{"formula": "rock-salt strontium monosulfide", "sg": "Fm-3m, cubic", "xc": "PBE", "hole eff. mass (directional harmonic avg.) [m_e]": 0.535}
{"formula": "tantalum(V) oxide", "sg": "Pbam, orthorhombic", "case": "strained +1.12% in shear between [010] and [100]", "xc": "PBE", "remark": "doubtful", "hole eff. mass (directional harmonic avg.) [m_e]": 4.814}
{"formula": "CdPb2Cl6", "sg": "I4/mmm, tetragonal", "xc": "LDA", "hole eff. mass (directional harmonic avg.) [m_e]": 0.757}
{"formula": "AlIn3P3As", "sg": "P3m1, trigonal", "case": "-0.75% uniaxial strain parallel to [0001]", "xc": "GLLB-SC", "hole eff. mass (directional harmonic avg.) [m_e]": 0.228}